compound; case; functional; remark; result
clean Al0.5Ga0.5As(110); "reaction PH3(g) → PH2* + H* (dissociative adsorption; PH2 goes to the Ga atom and H to the As atom) at two bonded surface atoms (bare Ga and bare As), 1.36 nm² cell"; r2SCAN+rVV10; one random arrangement of the alloy; "r(P-Ga), bond formed, in the product geometry 2.33 Å; r(H-As), bond formed, in the product geometry 1.51 Å"
clean GaAs(001)-β2(2×4); "reaction PH3(g) → PH2* + H* (dissociative adsorption; PH2 goes to the Ga atom and H to the As atom) at a threefold atom at the trench's edge and the dimer atom that it bears (bare Ga and bare As), 2.55 nm² slab cell"; r2SCAN+rVV10; -; "r(P-Ga), bond formed, in the product geometry 2.33 Å; r(H-As), bond formed, in the product geometry 1.51 Å"
clean GaP(110) slab; "reaction PH3(g) → PH2* + H* (dissociative adsorption; PH2 goes to the Ga atom and H to the P atom) at two bonded surface atoms (bare Ga and bare P), periodic cell with a 1.25 nm² cross section"; r2SCAN+rVV10; -; "length of the new phosphorus–gallium bond in the reaction product 2.33 Å; length of the new hydrogen–phosphorus bond in the reaction product 1.42 Å"